DFT results

compound & space group & theory & result \\
\hline
NpPtPH & P3m1 & r2SCAN & V$_{zz}$(P) -5.41 ×10²¹ V/m²; asymmetry parameter of the electric field gradient at P 0.00; V$_{zz}$(H) 0.01 ×10²¹ V/m² \\
garnet-type Na$_3$Sc$_2$V$_3$O$_{12}$ & - & r2SCAN & V$_{zz}$(Na) -0.42 ×10²¹ V/m²; asymmetry parameter of the electric field gradient at Na 0.13; modulus of the sodium nuclear quadrupole coupling e²Qq/h 1.07 MHz; highest ν$_{NQR}$(Na) 0.534 MHz; V$_{zz}$(Sc) 1.49 ×10²¹ V/m²; asymmetry parameter of the electric field gradient at Sc 0.00 \\